According to PBE+D3(BJ), TaMo2S5Se (space group Cm) has a density of states N(E) averaged over approximately E_F ± 0.2 eV of 0.321 states/eV per atom.

According to rSCAN, the (0001) surface of hcp Mg (space group P63/mmc) (7.7 Å film) (remark: doubtful: the k-mesh, or the interpolation on it, may be too coarse) has a density of states N(E) averaged over approximately E_F ± 0.2 eV of 0.375 states/eV per atom.

At the r2SCAN meta-GGA level, the rhombohedral FeCoSi₄(11-20) surface (space group R-3m, rhombohedral) (film 7.6 angstroms in thickness) (remark: doubtful) shows a density of states N(E) averaged over approximately E_F ± 0.2 eV of 0.571 states/eV per atom.

At the GGA-PBE level, the WC-type vanadium nitride(11-20) surface (film 5.5 angstroms in thickness) shows a density of states N(E) averaged over approximately E_F ± 0.2 eV of 0.803 states/eV per atom.

At the GGA-PBEsol level, a (001) slab of ordered In₀.₅Ga₀.₅Bi (ca. 15 Å thick) (remark: doubtful) shows a density of states N(E) averaged over approximately E_F ± 0.2 eV of 0.361 states/eV per atom.

According to rSCAN, the fcc copper(1 1 1) surface (film 6.3 angstroms in thickness) (remark: doubtful) has a density of states N(E) averaged over approximately E_F ± 0.2 eV of 0.337 states/eV per atom.

At the GGA-PBE level, the orthorhombic CoFe(0 1 0) surface (space group Cmmm, orthorhombic) (film 12.1 angstroms in thickness) shows a density of states N(E) averaged over approximately E_F ± 0.2 eV of 0.908 states/eV per atom, a spin polarization near E_F of -63.94 % and a maximum site-projected spin moment of 2.874 Bohr magnetons.

According to GGA-PBE, the B2 HfCo(1 1 0) surface (film 8.9 angstroms in thickness) has a density of states N(E) averaged over approximately E_F ± 0.2 eV of 0.698 states/eV per atom and a maximum site-projected spin moment of 0.039 Bohr magnetons.

At the DFT-LDA level, orthorhombic Ta₂NbCN₂ (space group Amm2, orthorhombic) shows a density of states N(E) averaged over approximately E_F ± 0.2 eV of 0.229 states/eV per atom.

At the GGA-PBEsol level, the (0001) surface of alpha-Zr (space group P63/mmc) (12.9 Å film) shows a density of states N(E) averaged over approximately E_F ± 0.2 eV of 1.285 states/eV per atom.

According to WC, the fcc platinum(0 0 1) surface (film 17.9 angstroms in thickness) has a density of states N(E) averaged over approximately E_F ± 0.2 eV of 1.931 states/eV per atom.

At the AM05 level, trigonal AuCuSn₂ (space group P-3m1, trigonal) shows a density of states N(E) averaged over approximately E_F ± 0.2 eV of 0.319 states/eV per atom and an average Fermi velocity of 11.42 10⁵ m/s.